The band of the bend of OH bonded to Si (mixed with the Si-O stretch of OH bonded to Si; motion of the slab's own bonds; the lower in wavenumber of 2 such; 2 modes per cell) at the reacting site after the step Hf-O-H* + HfCl4 → Hf-O-HfCl3* + HCl (earlier: HfCl4 binds at O-H and loses Cl as HCl, then H2O replaces the grafted group's Cl with OH, releasing HCl (three times)) on hydroxylated α-cristobalite SiO2(101) (single silanols, 4.9 OH/nm²) (lateral cell size 1.6 nm²) was studied in rev-vdW-DF2 (remark: such values missed their lab check in r2SCAN+rVV10; the product may have lower forms), where its ω_harm (intensity-weighted mean) equals 851 1/cm.